{"formula": "monoclinic ZnInAl", "sg": "#11", "xc": "r2SCAN", "colour CIELAB (L*)": 92, "colour CIELAB (a*)": -1, "colour CIELAB (b*)": -1, "colour CIELAB (C*)": 1}